r2SCANh run on monoclinic Ba24N7HF24 (space group No. 8) (remark: the magnetic order is undecided) finished: net moment = 0.04 μB per atom
DFT-r2SCAN run on rhombohedral Ta6N5 (space group No. 166) finished: net moment = 0.00 μB per atom
DFT-HSE06 run on KBa7Cu4(AsO4)7(SO4) (space group Pm) (remark: the magnetic order is undecided) finished: net moment = 0.00 μB per atom
DFT-r2SCAN run on orthorhombic UZnO4 (space group No. 65) finished: net moment = 0.00 μB per atom
DFT-r2SCAN run on orthorhombic AlReSi (space group No. 63) finished: net moment = 0.00 μB per atom
r2SCAN0 run on monoclinic Al6Ga5Mg2Li11O24 (space group No. 12) finished: net moment = 0.00 μB per atom
DFT-r2SCAN run on tetragonal PtNi2Ti2 (space group No. 139) finished: net moment = 0.00 μB per atom
DFT-PBEsol run on tetragonal Al2Pt2Mg (space group No. 139) finished: net moment = 0.00 μB per atom
DFT-r2SCAN run on orthorhombic Ni2CoTa (space group No. 63) finished: net moment = 0.00 μB per atom
r2SCANh run on monoclinic Cd7Mg24CuO31F (space group No. 8) finished: net moment = 0.00 μB per atom
r2SCAN+rVV10 run on NaLi10Ca4NbSi4S20 (space group C2) finished: net moment = 0.00 μB per atom
DFT-r2SCAN run on orthorhombic Hf4Ge2SbTe (space group No. 38) finished: net moment = 0.00 μB per atom
r2SCAN+rVV10 run on monoclinic Nb2O5 (space group No. 12) finished: net moment = 0.00 μB per atom
DFT-r2SCAN run on monoclinic Sn12Au3Pd8Ir (space group No. 10) finished: net moment = 0.00 μB per atom
DFT-r2SCAN run on cubic HfSc3N4 (space group No. 221) finished: net moment = 0.00 μB per atom
DFT-r2SCAN run on Ca2CoTaO6 (space group P21/c) finished: net moment = 0.00 μB per atom
r2SCAN+rVV10 run on tetragonal Ta17S2 (space group No. 139) finished: net moment = 0.00 μB per atom
DFT-r2SCAN run on orthorhombic Al3BC (space group No. 73) finished: net moment = 0.00 μB per atom
DFT-r2SCAN run on monoclinic Hf13Eu4N21 (space group No. 12) (remark: the magnetic order is undecided) finished: net moment = 0.66 μB per atom
r2SCAN+rVV10 run on tetragonal Li2Cs3SiSe2 (space group No. 111) finished: net moment = 0.00 μB per atom
DFT-r2SCAN run on orthorhombic HfAgKTe2S (space group No. 62) finished: net moment = 0.00 μB per atom
r2SCAN+rVV10 run on hexagonal InCaN (space group No. 186) finished: net moment = 0.00 μB per atom
vdW-DF3-opt2 run on Si31P2Se32S31 (space group P1) finished: net moment = 0.00 μB per atom
DFT-r2SCAN run on trigonal InLiN (space group No. 164) finished: net moment = 0.00 μB per atom